First-principles data

Formula	Space group	System	Functional	Square root of the one-axis MSD of scandium atoms at 298 K calculated with the r²SCAN functional [angstrom]
orthorhombic La17ScZn17GeSi18	No. 25	element: Sc	r2SCAN, harmonic	0.121